Calculated properties

Calculations on W8Pt [I4/mmm] (at 8 GPa) with r2SCAN yield a DOS within ~0.2 eV of EF of 0.727 states/eV per atom. With HSE06, we obtain for Sn3Pb3C4Ge2 [Pmm2] (-1% [100] uniaxial strain) a DOS within ~0.4 eV of EF of 0.097 states/eV per atom. Calculations on K3Nb2S11 [C2/c] with r2SCAN (remark: doubtful) yield a harmonic mean of the directional hole effective masses of 7.263 m0. Calculations on InAl5As5Sb [Cm] with r2SCAN yield a harmonic mean of the directional hole effective masses of 0.240 m0. Calculations on AgFe2SbTe4 [Fmm2] with PBEsol (remark: not the ground state) yield a DOS within ~0.4 eV of EF of 0.979 states/eV per atom, a DOS spin polarization near EF of -51.81 % and a highest spin magnetic moment among all atomic sites of 2.579 μB. With rVV10, we obtain for C9H5F3MoO3 [P1] (at 2 GPa) (remark: doubtful) a harmonic mean of the directional hole effective masses of 7.852 m0. Calculations on Mn5Fe2Pd7 [P4/mmm] with PET-OMat-S (machine-learned potential) (remark: not the ground state) yield a formation energy of -0.14 eV/atom. Calculations on Ni5Si [Cmmm] (FM spin arrangement) with PBEsol yield a DOS within ~0.4 eV of EF of 1.186 states/eV per atom, a DOS spin polarization near EF of -7.94 % and a highest spin magnetic moment among all atomic sites of 0.093 μB. Calculations on Li2SiSe3 [Cmc21] with r2SCAN yield a conduction-band effective mass of 0.58 m0. Calculations on Pd5AuAgIn5 [Cm] ((100)-plane biaxial strain: +1%) with OFR2 yield a computed band gap of 0.00 eV. Calculations on MnNiSn [F-43m] with PBEsol yield an a-axis lattice constant of 5.788 Å, a density of 7.960 g/cm^3 and a mean nearest-neighbour (NN) spacing of 2.506 Å. Calculations on Sn2Re2Se5Te3 [P3m1] with rev-vdW-DF2 yield a density of 7.677 g/cm^3, a mean nearest-neighbour (NN) spacing of 2.732 Å, an a-axis lattice constant of 3.633 Å, a c of 26.25 Å and a ⟨dNN⟩ (Sn site, 6-fold coordination) of 2.879 Å. With GW (G0W0 from HSE06), we obtain for CuHg2AlTe4 [Pmn21] (-3% [100] uniaxial strain) a computed Eg (direct) of 0.812 eV and a median optical transition energy of 4.148 eV. Calculations on Cu2SnSe2Te [Imm2] with PBEsol+U (remark: doubtful: so small a gap may close between the k-points) yield a computed band gap of 0.07 eV. Calculations on Co2CuAl [P4/mmm] with r2SCAN (remark: doubtful: it relaxed to a cell whose proportions differ from the given one's by over 8%) yield an elastic stiffness c33 of 237.4 GPa, an elastic stiffness c44 of 109.1 GPa and a highest spin magnetic moment among all atomic sites of 1.622 μB. Calculations on C10H8I2N2Pt [C2/c] (2 GPa) with r2SCAN+D3(BJ) yield a lowest q = 0 optical phonon frequency ν_opt (minus sign if imaginary) of 17.73 cm⁻¹. Calculations on LiHTe [Pmc21] ((100) biaxial strain, ε∥ = +2.25%, ε⊥ = 0) with LAK yield a harmonic mean of the directional hole effective masses of 0.645 m0. With TPSS, we obtain for Ni2AuZn [I4/mmm] (-0.75% biaxial strain in the (001) plane) (remark: doubtful: the average over energy may be far from the value at the Fermi level itself, and can even change the other way) a DOS within ~0.2 eV of EF of 0.878 states/eV per atom. With r2SCAN, we obtain for Ti3Si4C7 [R3m] (+2.4% biaxial strain in the (0001) plane) an a-axis lattice constant of 3.241 Å, a c of 55.08 Å, a density of 3.380 g/cm^3, a mean nearest-neighbour (NN) spacing of 1.939 Å, a distance from carbon to the closest atom in its first coordination shell of 1.883 Å and a distance from C to its farthest first-shell neighbor of 2.081 Å. With PBEsol, we obtain for BeHgZnS3 [Imm2] an atomic volume of 19.2 A^3/atom. Calculations on Pt2PdFe3 [P3m1] with PBEsol yield a formation energy of -0.01 eV/atom. With LDA, we obtain for HfNb2In [P4/mmm] a formation energy of -0.08 eV/atom. Calculations on UIr2Ge2 [I4/mmm] ((001) biaxial strain, ε∥ = +3%, ε⊥ = 0) with optB86b-vdW (remark: not the ground state) yield a DOS within ~0.2 eV of EF of 1.647 states/eV per atom, a DOS spin polarization near EF of 69.32 % and a highest spin magnetic moment among all atomic sites of 2.185 μB. Calculations on Cd2CoHgTe4 [Pmm2] with MACE-MPA-0 (machine-learned potential) yield a formation energy of -0.20 eV/atom. With PBEsol, we obtain for CaMn2P2 [I4/mmm] ((001)-plane biaxial strain: +0.5%) a strain component in the direction normal to (001) of -0.543 %. With rev-vdW-DF2, we obtain for V4ZrS10 [P-3m1] a net magnetic moment μ of 0.17 μB per atom. Calculations on wurtzite ZnO ((10-10)-plane biaxial strain: +2.4%) with r2SCAN yield a conduction-band effective mass of 0.18 m0. Experimentally, unstrained ZnO (P63mc) has an electron mass of 0.28 m_e (density-of-states). Calculations on Ag4Co [Ibam] with PET-OMat-S (machine-learned potential) yield a bulk modulus B of 91 GPa. Calculations on CoAgAu5 [R3m] (magnetic moments reversed on every other (11-20) plane) with r2SCAN yield a computed band gap of 0.00 eV. Calculations on chalcopyrite-type CuPN2 ((100) biaxial strain, ε∥ = +1.6%, ε⊥ = 0) with vdW-DF-cx yield a computed Eg (direct) of 1.993 eV. Calculations on NaCrTe2 [R-3m] with LDA (remark: doubtful: it includes the strain energy of another functional's geometry) yield a formation energy of -0.14 eV/atom. Calculations on Fe2Pd6Au [Fmmm] (spin-unpolarized) with PBEsol yield an atomic volume of 13.9 A^3/atom.